[SevenNet-0 (machine-learned potential)] dihafnium silicide (space group P6̄2m, hexagonal): formation energy from the elements = -0.7 eV atom⁻¹; vs measured: Hf2Si (I4/mcm): formation enthalpy -190 kJ/mol, or -0.65 eV/atom (298 K)
[PET-MAD-S 1.6 (machine-learned potential)] Ga₇N₂P₂As₃ (space group R3m, rhombohedral), +2.4% shear strain between [0001] and [1-100]: E(ε) − E(0) = 1.445 meV atom⁻¹, shear stress component = 1.075 GPa
[MACE-MPA-0 (machine-learned potential)] Al₇LiSr₂ (space group P4̄m2, tetragonal): G_VRH = 29.29 GPa, VRH Young's modulus = 73.32 GPa, single-crystal elastic constant C11 = 82.48 GPa, single-crystal elastic constant C12 = 25.12 GPa, single-crystal elastic constant C13 = 36.25 GPa, single-crystal elastic constant C33 = 83.92 GPa
[GGA-PBEsol] MnPt₆Cr (space group P4/mmm, tetragonal): formation energy from the elements = -0.3 eV atom⁻¹
[GGA-PBEsol] TaSrNO₂ (space group Ima2, orthorhombic): average volume per atom = 13 Å³/atom
[SevenNet-0 (machine-learned potential)] Ti2Al2WRu3 (space group P4mm): average volume per atom = 15 Å³/atom
[r²SCAN] ZnCd2HgS4 (space group I-42m): average volume per atom = 24 Å³/atom
[rigid-ion Morse (force field)] TiZn₆O₈ (space group Fm3̄m, cubic): frequency of the lowest Γ-point optical mode (negative values denote imaginary frequencies) = 94.16 cm^-1
[r²SCAN] Sn₄CdCuO₆ (space group Pm, monoclinic): average DOS within approximately ±0.4 eV of the Fermi level = 0.115 states/eV per atom, spin polarisation near the Fermi level = -27.85 %, maximum spin magnetic moment on a single atom = 0.517 μ_B
[DFT-LDA] SnZn₈ (space group I4/mmm, tetragonal) (remark: without LO-TO splitting): ω_max(Γ) = 211 cm^-1
[HSEsol] C₅H₄N₂O₃Se₂ (space group P1̄, triclinic), at 2 GPa: computed band gap = 2.8 eV
[PET-OMat-S (machine-learned potential)] MgCePt2P2 (space group P-3m1): single-crystal elastic constant C44 = 19.16 GPa, ν_H = 0.382, polycrystalline longitudinal sound velocity = 3.861 km/s, transverse acoustic velocity v_T in polycrystalline form = 1.685 km/s, θ_D from elastic constants = 215.3 K